Computed values

Cu2MnTi3Se8 [R-3m] by r²SCAN → elastic constant C11 120 GPa, elastic constant C12 51.7 GPa, elastic constant C13 52.6 GPa, elastic constant C33 128 GPa, elastic constant C44 22.8 GPa, elastic constant C14 4.7 GPa